Q: What does r2SCAN with HSE06 band edges give for a Cu vacancy in KCuZrS3 (space group Cmcm) (defect formation energy minimized over growth conditions)?
A: The formation energy (EF = Eg/2) is -0.03 eV.

Task: estimate the r²SCAN result for the (131) surface of Mg5ZnO6 (space group C2/m) (ending in Mg5ZnO6 over Mg5ZnO6).
Answer: surface formation energy 1.05 J m⁻²

Q: What does r2SCAN+rVV10 with HSE06 band edges give for a P antisite on the Sn site in chalcopyrite cadmium tin phosphide (space group I-42d) (remark: further charges may be stable)?
A: The ε(0/1+) − Ev is 1.19 eV and the Ec − ε(0/1+) is 0.01 eV.

Task: estimate the r²SCAN result for Y5Ir2 (110) (space group C2/c) (top layer Y, then Ir).
Answer: outward relaxation of surface Y atoms relative to the slab center -0.32 Å

Q: What does r2SCAN with HSE06 band edges give for a Zn antisite on the Sr site in melilite-type strontium zinc silicate (defect formation energy minimized over growth conditions)?
A: The formation energy (EF = Eg/2) is 1.36 eV.

Task: estimate the HSE result for Cu2GaAlTe4 (101) (space group I-4) (top layer Cu, then Te, Cu, Te and Ga, from the bulk band edges).
Answer: VBM depth below vacuum 5.20 eV

Task: estimate the RPA+ on r2SCAN's orbitals result for the F–vacancy pair moving on the O sublattice in β-gallium oxide (+3 charge state) (remark: The guest and the vacancy have formal charges of one sign, so they may repel, and be kept together only by the definition; this method missed its lab check).
Answer: migration barrier along [0 1 0] 1.34 eV

Q: What does r2SCAN+rVV10 with HSE06 band edges give for Sb on Bi's site in orthorhombic BiSbSe3 (space group Pnma) (in the growth that favours it most) (remark: further charges may be stable)?
A: The defect formation energy of the +2 charge state for EF at the valence band edge is -0.49 eV, the defect formation energy of the 0 charge state for EF at the valence band edge is -0.02 eV and the defect formation energy of the -2 charge state for EF at the valence band edge is 2.79 eV.

Q: What does r²SCAN give for As as a dilute alloying solute in ordered TiGe0.25Si1.75 (space group I2_12_12_1) (remark: it replaces Ge; with a chemical potential of 0.0 eV for the replaced atom)?
A: The enthalpy of dissolution of the solute from its elemental form is -0.39 eV.

Task: estimate the r²SCAN result for the (110) surface of CaCu4P2 (space group P42/mnm) (ending in 2 Cu over 2 Cu and P).
Answer: work function φ 4.36 eV

Q: What does r²SCAN give for Ag diffusing interstitially in corundum alumina (space group R-3c) (+1 charge state)?
A: The E_mig within the (0 0 1) plane is 1.48 eV and the 3D migration energy Em (upper bound) is 1.68 eV.

Task: estimate the r²SCAN result for a neutral vanadium vacancy in cubic trivanadium silicide (under vanadium-rich conditions).
Answer: E_f (unrelaxed) 2.66 eV

Q: What does r²SCAN give for a random solid solution of Ba0.246Sr0.754O (space group Fm-3m)?
A: The average Ba–O bond length is 2.70 Å and the average Sr–O bond length is 2.61 Å.

Task: estimate the DD-RSH-CAM result for a N vacancy in Ca3Ga2N4 (space group C2/c) (8f (0.12, 0.33, 0.02)) (remark: further charges may be stable).
Answer: ε(2+/3+) − Ev 0.47 eV, Ec − ε(2+/3+) 3.07 eV, ε(1+/2+) − Ev 0.85 eV, Ec − ε(1+/2+) 2.68 eV, ε(1-/1+) − Ev 2.94 eV and Ec − ε(1-/1+) 0.59 eV

Q: What does r²SCAN give for 6H-zinc sulfide (10-10) (space group P6_3mc) (top layer ZnS, then ZnS)?
A: The outward relaxation of surface S atoms relative to the slab center is 0.21 Å.

Q: What does r2SCAN+U give for Ruddlesden-Popper Sr3Fe2O6 (103) (space group I4/mmm) (top layer 2 O, then Fe and Sr and, on the other side, top layer O, then Sr)?
A: The mean surface energy γ is 1.10 J m⁻², the height of occupied surface states above the valence-band maximum (VBM) is 0.78 eV and the isotropic part of the mean tensile surface stress is 1.3 N/m.

Task: estimate the r²SCAN result for PrPd2Si2 (101) (space group I4/mmm) (top layer a half layer of Pr, then Pd).
Answer: surface formation energy 1.55 J m⁻²

Q: What does r2SCAN with HSE06 band edges give for Ho replacing Ag in BaAg2MgV2O8 (space group P-3) (remark: further charges may be stable)?
A: The zero-phonon line energy E_ZPL for capture of a hole by the defect with charge +1 is 3.21 eV, the Franck–Condon shift for hole capture at charge +1 is 0.96 eV, the mean energy of the phonons coupled to hole capture by a centre of charge +1 is 63 meV, the classical barrier for nonradiative hole capture in charge state +1 is 1.31 eV, the luminescence band maximum for radiative capture of a hole by the defect with charge +1 is 2.25 eV and the full width at half maximum of the emission band at 300 K for hole capture at charge +1 is 0.63 eV.

Q: What does HSE give for Ba2Cu2ThS5 (001) (space group C2/m) (top layer S, then Th, from the bulk band edges)?
A: The conduction band minimum below the vacuum level is 3.23 eV.

Task: estimate the r²SCAN result for pentatungsten trisilicide (100) (space group I4/mcm) (top layer W, then Si).
Answer: surface formation energy 2.48 J m⁻²

Task: estimate the r2SCAN with HSE06 band edges result for a Ga vacancy in α-copper gallium oxide (defect formation energy minimized over growth conditions) (remark: further charges may be stable).
Answer: defect formation energy of the -1 charge state for EF at the valence band edge 5.21 eV, defect formation energy of the -2 charge state for EF at the valence band edge 5.66 eV and defect formation energy of the -3 charge state for EF at the valence band edge 6.46 eV

Q: What does r²SCAN give for BiCuPdS3 (010) (space group P2_12_12_1) (top layer BiCuPdS3, then BiCuPdS3, pattern: 1 of 2 that end so)?
A: The outward relaxation of surface Cu atoms relative to the slab center is -0.39 Å, the outward relaxation of surface Bi atoms relative to the slab center is -0.27 Å and the outward relaxation of surface Pd atoms relative to the slab center is -0.19 Å.

Task: estimate the r2SCAN+rVV10 result for CuZn(OH)3Cl (010) (space group P2_1/m) (top layer a half layer of H, then a half layer of O, a half layer of Cu, a half layer of O, a half layer of H and ZnOHCl).
Answer: sphere-integrated magnetic moment of the topmost copper atoms 0.62 μB

Task: estimate the r2SCAN+rVV10 result for Ag2BiTe3 (space group P2_1/m).
Answer: V/N 29.4 Å³ per atom

Task: estimate the r2SCAN with HSE06 band edges result for a N antisite on the Ga site in CuAu-ordered Ga0.5Al0.5N (space group P-4m2).
Answer: ε(1+/2+) − Ev 1.00 eV, Ec − ε(1+/2+) 3.17 eV, ε(0/1+) − Ev 2.15 eV, Ec − ε(0/1+) 2.02 eV, Ec − ε(1-/0) 1.79 eV and ε(2-/1-) − Ev 3.93 eV

Q: What does HSE give for Mo diffusing interstitially in monoclinic hafnium oxide (+2 charge state, unpaired electrons: 2) (remark: this method missed its lab check)?
A: The migration barrier along [1 0 1] is 2.81 eV.

Q: What does r²SCAN give for CuMn3(PO4)4 (001) (space group Pm) (top layer O, then P and O) (remark: The work function lies outside the usual range, so it may be wrong)?
A: The mean surface energy γ is 1.22 J m⁻² and the isotropic part of the mean tensile surface stress is 1.2 N/m.

Task: estimate the r2SCAN+rVV10 result for 1T-tantalum disulfide (0001) (space group P-3m1) (top layer S, then Ta).
Answer: surface formation energy 0.20 J m⁻²

Q: What does HSE give for a pair made of Na replacing Zn and a Zn vacancy in wurtzite zinc oxide (space group P6_3mc) (remark: the host may rearrange around Na_Zn–v_Zn(0); a level of Na_Zn may be missing)?
A: The binding energy Eb (EF at the VBM, positive = bound) is 1.34 eV and the binding energy Eb (neutral defects, positive = bound) is 1.67 eV.

Q: What does r2SCAN+rVV10 with HSE06 band edges give for a H vacancy in C14H12Ag2N8S2 (space group Aea2) (8b site (0.06, 0.33, 0.52), in equilibrium with the compound's decomposition products) (remark: further charges may be stable)?
A: The defect formation energy of the +1 charge state for EF at the valence band edge is -0.42 eV.

Q: What does r²SCAN give for GdP5 (010) (space group P2_1/m) (top layer a half layer of GdP, then P)?
A: The sphere-integrated magnetic moment of the topmost gadolinium atoms is 7.00 μB.

Q: What does r²SCAN give for Pd5HgSe (101) (space group P4/mmm) (top layer Pd, then Pd and Pd and, on the other side, top layer Pd, then Pd and HgSe)?
A: The mean surface energy γ is 1.14 J m⁻² and the isotropic part of the mean tensile surface stress is 0.4 N/m.